Computed values

amorphous In-Zn oxide (In:Zn = 5:1), In atom (bonded to 6 O; 3.92 Å from the defect) at an O vacancy holding one H (charge +1; as H on metal; the missing O was bonded to 2 In and 2 Zn; nearest metals Zn at 1.9 Å, In at 2.2 Å, In at 2.3 Å, Zn at 2.7 Å and In at 3.8 Å) by r²SCAN (remark: not checked against measurements; a learned potential made the glass; without the cell's charged background, about 0.2 eV higher per unit of positive charge; with the core hole its sign may differ) => In 1s binding energy shift without final-state effects, relative to the In average in the defect-free film 0.10 eV, change in the atom's initial-state In 1s binding energy on introducing the defect 0.03 eV